Calculated properties

1. Ru<sub>2</sub>Ir<sub>3</sub>Zn in P4/mmm: DFT (r2SCAN) average DOS within approximately ±0.2 eV of the Fermi level 0.679 states/eV per atom
2. SrSbS2I in P21/m, (110) surface, 12.6 Å film: SOGGA IP 5.84 eV
3. Ca<sub>2</sub>PtRhSi<sub>2</sub> in P2<sub>1</sub>/m: DFT (LDA) average DOS within approximately ±0.4 eV of the Fermi level 0.574 states/eV per atom
4. SrRh<sub>2</sub>P<sub>2</sub> in P3<sub>2</sub>21, neutral Sr-site vacancy (V<sub>Sr</sub>), 30-atom simulation cell, with respect to the elemental phases: DFT-PBEsol defect formation enthalpy ΔH<sub>f</sub> 3.91 eV
5. Sr<sub>2</sub>AgO<sub>2</sub>Br in R-3m, (11-20) surface plane, 4.0 Å thick film: r2SCAN+D3(BJ) IP 4.07 eV
6. Mg<sub>2</sub>AuAg in Fm-3m: TM (remark: doubtful: it includes the strain energy of another functional's geometry) formation energy per atom -0.35 eV per atom
7. Pb<sub>2</sub>CdS<sub>2</sub>Se in P1: DFT-PBEsol (remark: doubtful: it relaxed to a cell whose proportions differ from the given one's by over 8%) formation energy per atom -0.52 eV per atom
8. ordered Cd<sub>0.25</sub>Zn<sub>0.75</sub>Te in Pmm2, neutral Te-site vacancy (V<sub>Te</sub>) (next to 2 Cd and 2 Zn), 32-atom simulation cell: evGW0@PBEsol theoretical largest eigenvalue gap in the neighborhood of the Fermi level 2.337 eV, theoretical occupied-unoccupied gap 2.337 eV
9. Mg<sub>3</sub>PtAl<sub>3</sub>Ge<sub>2</sub> in P-62m, Pb substitutional on Ge (Pb<sub>Ge</sub>), substituted fraction x = 1/6: DFT-PBEsol substitution energy 1.06 eV
10. Mg<sub>4</sub>IrRh<sub>3</sub> in R-3m, (10-10) surface plane, 6.3 Å thick film: r2SCAN+D3(BJ) (remark: doubtful: it includes the strain energy of another functional's geometry) surface energy per unit area 2.36 J/m2
11. Fe<sub>4</sub>PtPd<sub>3</sub> in Cmmm, neutral Pt-site vacancy (V<sub>Pt</sub>), 32-atom simulation cell, with respect to the elemental phases: PET-OMat-S (machine-learned potential) defect formation enthalpy ΔH<sub>f</sub> 2.67 eV
12. LiCu<sub>3</sub>MnS<sub>4</sub> in P-43m, neutral Cu-on-Mn antisite (Cu<sub>Mn</sub>), 36-atom simulation cell: DFT (r2SCAN) total spin magnetic moment of the cell 6.119 Bohr magnetons, largest atomic spin magnetic moment 2.923 Bohr magnetons
13. Ag<sub>5</sub>Cu<sub>4</sub> in I4mm, neutral Ag-site vacancy (V<sub>Ag</sub>) (site 1 of 5), 36-atom simulation cell: hybrid DFT (HSE06) average DOS within approximately ±0.4 eV of the Fermi level 0.235 states/eV per atom
14. Cs<sub>4</sub>RuO<sub>4</sub> in I4/m, (001) surface plane, 11.8 Å thick film: hybrid DFT (HSE06) (remark: not the ground state) theoretical bandgap 1.93 eV
15. CaRu<sub>4</sub>Sn<sub>6</sub> in I-42m, (001) surface plane, 14.7 Å thick film: DFT (r2SCAN) mean nearest-neighbor separation 2.671 angstrom, distance between the top and bottom atomic planes of the slab 13.78 angstrom, shortest interatomic distance 2.569 angstrom
16. Pb<sub>4</sub>O<sub>2</sub>SBr<sub>2</sub> in C2/m, (010) surface plane, 6.1 Å thick film: r2SCAN+rVV10 IP 5.17 eV